First-principles data

HSE06 gives AgSn2Sb3 in Cc an average DOS within approximately ±0.4 eV of the Fermi level of 0.075 states/eV per atom.
HSE06 gives Y2Se3 in C2/m a theoretical maximum bandgap in the neighbourhood of the Fermi energy of 2.032 eV and a theoretical E_gap (HOMO-LUMO) of 2.032 eV.
HSE06 gives a neutral N self-interstitial in trigonal Zr₆CN in #163 (calculated in a cell of 32 atoms) an average DOS within approximately ±0.4 eV of the Fermi level of 0.619 states/eV per atom.
HSE06 predicts that the (100) surface of tetragonal InPd₇ in #139 (t_film = 3.9 Å) has a theoretical band gap of 0.0 eV.
r2SCAN+SOC gives tetragonal RuTa₂ in #139 a formation energy from the elements of -0.3 eV per atom.
LDA gives the (110) surface of tetragonal ordered Hf₀.₅Zr₀.₅O₂ in #141 (t_film = 3.6 Å) an ionization potential (IP) of 6.0 eV.
r2SCAN+SOC gives the (101) surface of tetragonal PtMo in #123 (t_film = 11.3 Å) a work function φ of 5.1 eV.
HSE06+D3(BJ) gives In3Ga5Se4S4 in P3m1 a theoretical maximum bandgap in the neighbourhood of the Fermi energy of 1.635 eV and a theoretical E_gap (HOMO-LUMO) of 1.635 eV.
HISS predicts that a La substitutional on Ba (10-fold site) in monoclinic V₃Ba₂O₉ in #4 (1 out of 4) has a M_tot per cell of 3 μB and a max. atomic spin moment ms of 1.552 μB.
PBEsol+D3 predicts that Bi substituting for S in Ag2CdSnS4 in I-42m (1 in 16) (remark: doubtful: it includes the strain energy of another functional's geometry) has a substitution energy E_sub of 1.9 eV.
SevenNet-l3i5 (machine-learned potential) predicts that the (10-11) surface of trigonal Ti₂Al₂BaO₈ in #147 (t_film = 12.3 Å) has a surface formation energy of 0.7 J/m2.
HSE06 predicts that the (010) surface of monoclinic AgLa₂F₈ in #12 (t_film = 5.6 Å) (remark: doubtful: it includes the strain energy of another functional's geometry) has a surface formation energy of 0.4 J/m2.
evGW@r2SCAN predicts that a Sn substitutional on P (next to 2 Al and 2 B) in orthorhombic Al₃BP₃As in #25 (1 out of 12) has a theoretical maximum bandgap in the neighbourhood of the Fermi energy of 0.439 eV and a theoretical E_gap (HOMO-LUMO) of 0.439 eV.
LDA gives the (10-11) surface of rhombohedral MgHfO₃ (magnesium hafnate) in #148 (t_film = 4.4 Å) an EA of 1.9 eV.
PBEsol gives Sc4GeAsTe2 in P2/m an average DOS within approximately ±0.4 eV of the Fermi level of 0.342 states/eV per atom.
PBEsol predicts that a neutral missing Rh atom (site 4 of 4) in tetragonal Rh₉MoTa₂ in #123 (48 atoms per supercell, pure elements as reference) has a formation enthalpy of 2.9 eV.
PET-OMat-S (machine-learned potential) predicts that Zr3MoV2Si3 in Amm2 has an elastic-constant Debye temperature TD of 469.8 K.
optB88-vdW predicts that an isolated sheet of rhombohedral GaInSTe in #160 (3L) has an effective mass of electrons of 0.18 m_e.
r2SCAN-L gives tetragonal GaIrZr₄ in #97 (remark: doubtful: it includes the strain energy of another functional's geometry) a formation energy from the elements of -0.6 eV per atom.
HSE06 gives trigonal Mg₂BaP₂O₈ in #147 a length of lattice vector a of 5.337 Å, a unit-cell parameter c of 8.103 Å, a ρ_calc of 3.123 g cm⁻³, a mean distance to the closest neighbouring atom of 1.681 Å and a minimum interatomic distance of 1.508 Å.
HSE06 gives the (110) surface of MgZrPtPd in F-43m (13.7 Å film) a theoretical band gap of 0.0 eV.
r2SCAN+rVV10 gives Bi substituting for V in CV2 in P-3m1 (1 in 18) an average DOS within approximately ±0.4 eV of the Fermi level of 0.506 states/eV per atom.
PBEsol predicts that a Zn substitutional on Ga (site 1 of 2) in monoclinic Al₃Ga₂In₃As₈ in #8 (1 out of 6) has a substitution energy E_sub of 0.7 eV.
HSE06 gives a neutral missing Sn atom (4-fold site) in rhombohedral AuIn₃Sn₂S₈ in #160 (calculated in a cell of 28 atoms) an average DOS within approximately ±0.4 eV of the Fermi level of 0.168 states/eV per atom.
PBEsol predicts that the (110) surface of tetragonal Al₄Cu₃Co in #123 (t_film = 6.2 Å) has a magnetic moment of 0.0 μB per atom.
PBEsol predicts that a neutral Cd-on-Mg antisite (next to 1 S and 3 Te) in Mg2Cd3S4Te in R3m (40-atom cell) has a theoretical E_gap (HOMO-LUMO) of 0.175 eV.
r2SCAN predicts that the (010) surface of monoclinic Cd₂Rb₂OSe₂ in #12 (t_film = 4.3 Å) has an EA of 1.3 eV.
r2SCAN+D3(BJ) gives an isolated sheet of monoclinic AlB₃N₂P₂ in #8 (1-layer slab) a formation energy from the elements of -0.4 eV per atom.
PBEsol predicts that rhombohedral AlPd₄YMg₂ in #166 has a lowest optical-branch frequency at the BZ center (negative for an imaginary mode) of 78.29 1/cm.
HSE06 gives a neutral missing Sr atom (4-fold site) in tetragonal BiSr₅As₂ in #140 (32 atoms per supercell, pure elements as reference) (remark: doubtful: it includes the strain energy of another functional's geometry) a formation enthalpy of 1.4 eV.
HSE12s gives the (110) surface of cubic AlCuNiZr in #216 (t_film = 4.3 Å) (remark: doubtful: it includes the strain energy of another functional's geometry) a surface formation energy of 1.8 J/m2.
r2SCAN predicts that a Bi substitutional on Si (site 1 of 2) in beta-iron disilicide (1 out of 16) has a M_tot per cell of 1 μB and a max. atomic spin moment ms of 0.513 μB.